First-principles data

Formula & Space group & Theory & R2SCAN gap without the coupling [eV] \\
\hline
triclinic C14H12O2S2 & P-1, #2 & r²SCAN & 3.36 \\